Calculated properties

r2SCAN+U and HSE06 run on indium vanadium oxide (InV2O6) [P-1, No. 2] finished: high-frequency dielectric constant = 5.36, lattice contribution to the static dielectric constant = 17.1, optical index n = 2.31, refractive index anisotropy (Δn) = 0.299, sub-bandgap reflectance = 0.157, electronic polarizability α_e = 14.6 Å³ per formula unit
HSE06 hybrid DFT run on strontium rhodium zirconium oxide (Sr2RhZrO6) [C2/m, No. 12] finished: high-frequency dielectric constant = 5.53, optical index n = 2.35, refractive index anisotropy (Δn) = 0.051, sub-bandgap reflectance = 0.163, electronic polarizability α_e = 18.6 Å³ per formula unit